Simulation summary

Task: estimate the r2SCAN result for CdPbSn2Te4 in Pmm2 (fixed PbSn2ZnTe4 cell).
Answer: mean NN distance 3.097 Å and average of the 2 shortest interatomic distances from the Cd site 2.993 Å

Task: estimate the LDA result for CrIr4 in I4/m.
Answer: calculated VBM–CBM gap 0.00 eV

Q: What does LDA give for Pd2W3 in I4/mmm?
A: The DOS near EF (about ±0.2 eV) is 0.751 states/eV per atom.

Q: What does PBEsol give for Cs2KZrOF5 in I4mm?
A: The effective mass of electrons is 0.48 m_e.

Task: estimate the HSE06 result for CoSb2W in P63/mmc.
Answer: softest optical mode frequency at q = 0 (negative if unstable) 86.43 1/cm

Q: What does AM05 give for FeGa2MnNi4 in P4/mmm (+1% uniaxial strain parallel to [001]) (remark: doubtful: the result may owe much to the strain of another method's geometry)?
A: The DOS near EF (about ±0.2 eV) is 0.870 states/eV per atom.

Q: What does r2SCAN give for CuMg3RhY3Zn in P-62c (+2.25% shear, axes [1-100] and [11-20])?
A: The mean NN distance is 2.822 Å, the shortest Y–neighbor distance in the first coordination shell is 2.965 Å and the first-shell Y bond distance (max.) is 3.405 Å.

Q: What does PBEsol give for Ag3Cu4Rh in P2/m?
A: The DOS near EF (about ±0.2 eV) is 0.463 states/eV per atom, the GH is 52.66 GPa, the E_Hill is 142.1 GPa, the Poisson's ratio (Voigt–Reuss–Hill average) is 0.349, the longitudinal wave speed cL in a polycrystal is 4.698 km/s and the transverse wave speed cT in a polycrystalline solid is 2.262 km/s.

Task: estimate the PBEsol result for LiOsSnTa in F-43m.
Answer: C44 116.6 GPa, Poisson's ratio (Voigt–Reuss–Hill average) 0.299, longitudinal wave speed cL in a polycrystal 4.802 km/s, transverse wave speed cT in a polycrystalline solid 2.573 km/s and Debye temperature ΘD from the average sound velocity 342.6 K

Task: estimate the SevenNet-l3i5 (machine-learned potential) result for Mg2STe in P-4m2.
Answer: volume per atom 28.3 Å³ per atom

Task: estimate the PBEsol+SOC result for C16Co2F24Se8 in P-1.
Answer: magnetic moment 0.04 μB/atom

Q: What does PBEsol give for LiAgHgSnS3Te in Cc?
A: The volume per atom is 25.1 Å³ per atom.